DFT results

Ag3 Sc1 Te5 Zr1 (C2/m)
functional: r2SCAN+rVV10
theoretical density: 6.40 g/cm^3
energy relative to competing phases: 97 meV per atom
cohesive energy: 3.84 eV per atom

Sc5Co8Sn3 (Pm-3m), (110) surface
functional: r2SCAN
surface energy per unit area: 1.68 J m-2

antimony telluride (Pbcn)
functional: r2SCAN
theoretical density: 5.81 g/cm^3
energy relative to competing phases: 85 meV per atom
cohesive energy: 2.42 eV per atom
observed: Sb2Te3 (R-3m): density = 6.44 g/cm³ (298 K), cohesive energy = 2.53 eV per atom (heats of formation)

Co1 O6 Sc2 Zr1 (Ibca)
functional: r2SCAN+U
theoretical density: 4.67 g/cm^3
energy relative to competing phases: 39 meV per atom

rock-salt calcium telluride (Fm-3m)
functional: HSE06
calculated smallest direct band-gap energy E_g,dir: 3.53 eV

Ba1 O3 Tc1 (Pm-3m)
functional: r2SCAN
largest atomic magnetic moment: 1.50 Bohr magnetons
net magnetization: 0.00 T
energy change from FM to the most stable non-FM ordering: -412.2 meV per magnetic atom

Cr1 Ni2 O5 (I4_1/amd)
functional: HSE06
net spin moment: 0.00 μB/atom

half-Heusler LiMgSb
functional: HSE06
calculated smallest direct band-gap energy E_g,dir: 2.51 eV

In2 Te5 V2 (P3m1)
functional: r2SCAN+rVV10
remark: the magnetic order is undecided
net spin moment: 0.00 μB/atom

W3Co2Al (P4/mmm)
functional: r2SCAN
mean atomic volume: 14.0 Å^3/atom

Al2 N4 Ni1 Zr1 (C2/m)
functional: r2SCAN
calculated band gap: 0.63 eV

manganese silicon nitride (Pna2_1)
functional: r2SCAN
ΔE_f: -1.04 eV per atom

O5 Ru1 Sr2 (P2_12_12_1)
functional: r2SCAN
mean atomic volume: 13.6 Å^3/atom

ZrTi2C (R-3m)
functional: PET-MAD, harmonic, on a structure that the potential relaxed and DFT didn't
wavenumber of the lowest-lying q = 0 optical phonon computed with an ML potential (negative for an unstable mode): 51 1/cm
ω_max(Γ) (MLIP, no LO-TO splitting): 613 1/cm
lowest vibrational wavenumber among modes that double the unit cell (machine-learned force field, negative when imaginary): 28 1/cm
most negative phonon frequency (MLIP, 0 if no imaginary modes): 0 1/cm
upper limit of the phonon spectrum predicted by an ML potential: 646 1/cm
average vibrational frequency calculated with a machine-learned force field: 302 1/cm

germanium diarsenide (P-42_1m), no spin
functional: r2SCAN+rVV10
mean atomic volume: 24.1 Å^3/atom

In1 O5 Ru1 Sr1 (C2/m)
functional: r2SCAN
ΔE_f: -1.87 eV per atom

Au1 Fe1 Ni2 (Immm)
functional: r2SCAN
remark: the magnetic order is undecided
largest atomic magnetic moment: 3.19 Bohr magnetons
net magnetization: 1.02 T
magnitude of the spin polarization at the Fermi level: 46 %
energy change from FM to the most stable non-FM ordering: 0.0 meV per magnetic atom

Cr3 Fe1 O6 (R3)
functional: r2SCAN+U
net spin moment: 0.40 μB/atom

B2 Ba2 F14 Si1 (P1)
functional: r2SCAN
net spin moment: 0.00 μB/atom

S8 V4 Zn1 (F-43m)
functional: r2SCAN
ΔE_f: -1.14 eV per atom

BaGa2GeTe5 (P-1)
functional: r2SCAN
ΔE_f: -0.73 eV per atom

Cu3 Na3 O4 (C2/m)
functional: r2SCAN+U
net spin moment: 0.00 μB/atom

Ti4Mo2Fe7 (R-3m)
functional: r2SCAN
theoretical density: 7.29 g/cm^3
energy relative to competing phases: 67 meV per atom
cohesive energy: 4.95 eV per atom
density of states at the Fermi level: 0.64 per eV per atom

Ni1 O6 W2 (P2_1/c)
functional: HSE06
calculated smallest direct band-gap energy E_g,dir: 1.98 eV
theoretical density: 8.90 g/cm^3

WS4 (P-1)
functional: r2SCAN+rVV10
net spin moment: 0.00 μB/atom

Al2 Ga1 Mo1 Te6 (P1)
functional: r2SCAN+rVV10
ΔE_f: -0.39 eV per atom

Nb4 Si1 (P4/nbm)
functional: r2SCAN
calculated band gap: 0.00 eV

Ir2 Si3 (P-3m1)
functional: r2SCAN
ΔE_f: -0.45 eV per atom

ZrNb2O5 (C2/m)
functional: r2SCAN
ΔE_f: -2.82 eV per atom

Co2 O8 Zn5 (Cm)
functional: r2SCAN+U
mean atomic volume: 11.3 Å^3/atom

Ag1 Fe1 O4 Se1 (Pca2_1)
functional: r2SCAN+U+rVV10
largest atomic magnetic moment: 3.79 Bohr magnetons
net magnetization: 0.00 T
energy change from FM to the most stable non-FM ordering: -196 meV per magnetic atom

As2 Cr2 Cu1 (P-6m2)
functional: r2SCAN+rVV10
largest atomic magnetic moment: 3.49 Bohr magnetons
net magnetization: 1.00 T
magnitude of the spin polarization at the Fermi level: 97 %
energy change from FM to the most stable non-FM ordering: 67 meV per magnetic atom